LaPdAuGe₂ [P4/nmm] was studied in HSE12, where its DOS near EF (about ±0.2 eV) equals 0.300 states/eV per atom.
The (100) surface of Ca₃Ag₂ [P4/mbm] (4.0 Å film) was studied in r2SCAN meta-GGA (remark: doubtful), where its DOS near EF (about ±0.2 eV) equals 0.781 states/eV per atom.
YNiGa₂ [Cmcm] was studied in SOGGA, where its DOS near EF (about ±0.2 eV) equals 0.408 states/eV per atom.
Within HSE06 hybrid DFT, the (0001) surface of 9R Li (7.4 Å film) is found to have a DOS near EF (about ±0.2 eV) of 0.442 states/eV per atom.